Calculated properties

Within binary-encounter-Bethe (BEB) theory on Hartree-Fock orbitals with an ωB97M-V threshold, gaseous Al(OH)(Me-amd)2 (name: bis(N,N'-dimethylacetamidinato)(hydroxo)aluminium) (remark: not checked against measurements) is found to have an electron-impact TICS at 50 eV of 30.3 Å², an electron-impact TICS at 70 eV of 32.6 Å², an electron-impact TICS at 100 eV of 32.1 Å², an electron-impact TICS at 200 eV of 25.8 Å², an electron-impact TICS at 500 eV of 15.3 Å² and an electron-impact TICS at 1000 eV of 9.29 Å².

Within binary-encounter-Bethe (BEB) theory on G0W0 levels//ωB97X-D3(BJ), gaseous GaMe(tBu) (name: (tert-butyl)(methyl)gallium) (remark: not checked against measurements) is found to have an electron-impact TICS at 50 eV of 18.2 Å², an electron-impact TICS at 70 eV of 19.0 Å², an electron-impact TICS at 100 eV of 18.3 Å², an electron-impact TICS at 200 eV of 14.5 Å², an electron-impact TICS at 500 eV of 8.62 Å² and an electron-impact TICS at 1000 eV of 5.31 Å².

gaseous Ta(NtBu)(NEt2) (name: (tert-butylimido)(diethylamido)tantalum) was studied in binary-encounter-Bethe (BEB) theory on G0W0 levels//ωB97X-D3(BJ) (remark: not checked against measurements), where its electron-impact TICS at 50 eV equals 34.0 Å², its electron-impact TICS at 70 eV equals 35.3 Å², its electron-impact TICS at 100 eV equals 33.8 Å², its electron-impact TICS at 200 eV equals 26.4 Å², its electron-impact TICS at 500 eV equals 15.3 Å² and its electron-impact TICS at 1000 eV equals 9.21 Å².

gaseous Ge(NMe2) (name: (dimethylamido)germanium) was studied in binary-encounter-Bethe (BEB) theory on G0W0 levels//ωB97X-D3(BJ) (remark: not checked against measurements), where its electron-impact TICS at 50 eV equals 12.5 Å², its electron-impact TICS at 70 eV equals 12.7 Å², its electron-impact TICS at 100 eV equals 12.0 Å², its electron-impact TICS at 200 eV equals 9.19 Å², its electron-impact TICS at 500 eV equals 5.24 Å² and its electron-impact TICS at 1000 eV equals 3.14 Å².

gaseous TiCl(OMe) (name: chloro(methoxo)titanium) was studied in binary-encounter-Bethe (BEB) theory on G0W0 levels//ωB97X-D3(BJ) (remark: not checked against measurements), where its electron-impact TICS at 50 eV equals 11.8 Å², its electron-impact TICS at 70 eV equals 12.5 Å², its electron-impact TICS at 100 eV equals 12.2 Å², its electron-impact TICS at 200 eV equals 9.85 Å², its electron-impact TICS at 500 eV equals 5.86 Å² and its electron-impact TICS at 1000 eV equals 3.57 Å².

Within binary-encounter-Bethe (BEB) theory on G0W0 levels//ωB97X-D3(BJ), gaseous Co(NMe2)2 (name: bis(dimethylamido)cobalt) (remark: not checked against measurements) is found to have an electron-impact TICS at 50 eV of 20.5 Å², an electron-impact TICS at 70 eV of 21.8 Å², an electron-impact TICS at 100 eV of 21.4 Å², an electron-impact TICS at 200 eV of 17.5 Å², an electron-impact TICS at 500 eV of 10.7 Å² and an electron-impact TICS at 1000 eV of 6.61 Å².

gaseous Ga(NEtMe)3 (name: tris(ethylmethylamido)gallium) was studied in binary-encounter-Bethe (BEB) theory on G0W0 levels//ωB97X-D3(BJ) (remark: not checked against measurements), where its electron-impact TICS at 50 eV equals 35.9 Å², its electron-impact TICS at 70 eV equals 38.0 Å², its electron-impact TICS at 100 eV equals 37.0 Å², its electron-impact TICS at 200 eV equals 29.5 Å², its electron-impact TICS at 500 eV equals 17.5 Å² and its electron-impact TICS at 1000 eV equals 10.7 Å².

Within binary-encounter-Bethe (BEB) theory on G0W0 levels//ωB97X-D3(BJ), gaseous Ru(dmae)2 (name: bis(2-dimethylaminoethoxo)ruthenium) (remark: not checked against measurements; a ground state's spin is unsure) is found to have an electron-impact TICS at 50 eV of 39.3 Å², an electron-impact TICS at 70 eV of 41.5 Å², an electron-impact TICS at 100 eV of 40.5 Å², an electron-impact TICS at 200 eV of 32.4 Å², an electron-impact TICS at 500 eV of 19.1 Å² and an electron-impact TICS at 1000 eV of 11.6 Å².

gaseous IrCp(SMe2) (name: (cyclopentadienyl)(dimethyl sulfide)iridium) was studied in binary-encounter-Bethe (BEB) theory on G0W0 levels//ωB97X-D3(BJ) (remark: not checked against measurements; a ground state's spin is unsure), where its electron-impact TICS at 50 eV equals 32.6 Å², its electron-impact TICS at 70 eV equals 33.4 Å², its electron-impact TICS at 100 eV equals 31.7 Å², its electron-impact TICS at 200 eV equals 24.5 Å², its electron-impact TICS at 500 eV equals 14.1 Å² and its electron-impact TICS at 1000 eV equals 8.47 Å².

gaseous CoCp(CO)(NMe3) (name: carbonyl(cyclopentadienyl)(trimethylamine)cobalt) was studied in binary-encounter-Bethe (BEB) theory on Hartree-Fock orbitals with an ωB97M-V threshold (remark: not checked against measurements; a ground state's spin is unsure), where its electron-impact TICS at 50 eV equals 23.6 Å², its electron-impact TICS at 70 eV equals 25.7 Å², its electron-impact TICS at 100 eV equals 25.7 Å², its electron-impact TICS at 200 eV equals 21.4 Å², its electron-impact TICS at 500 eV equals 13.2 Å² and its electron-impact TICS at 1000 eV equals 8.13 Å².

Within binary-encounter-Bethe (BEB) theory on Hartree-Fock orbitals with an ωB97M-V threshold, gaseous W(CO)5(NMe3) (name: pentacarbonyl(trimethylamine)tungsten) (remark: not checked against measurements; its ionization threshold is unsure) is found to have an electron-impact TICS at 50 eV of 25.7 Å², an electron-impact TICS at 70 eV of 28.1 Å², an electron-impact TICS at 100 eV of 28.2 Å², an electron-impact TICS at 200 eV of 23.4 Å², an electron-impact TICS at 500 eV of 14.3 Å² and an electron-impact TICS at 1000 eV of 8.78 Å².

Within binary-encounter-Bethe (BEB) theory on G0W0 levels//ωB97X-D3(BJ), gaseous ScCl2 (name: scandium dichloride) (remark: not checked against measurements) is found to have an electron-impact TICS at 50 eV of 11.0 Å², an electron-impact TICS at 70 eV of 11.3 Å², an electron-impact TICS at 100 eV of 10.8 Å², an electron-impact TICS at 200 eV of 8.31 Å², an electron-impact TICS at 500 eV of 4.78 Å² and an electron-impact TICS at 1000 eV of 2.87 Å².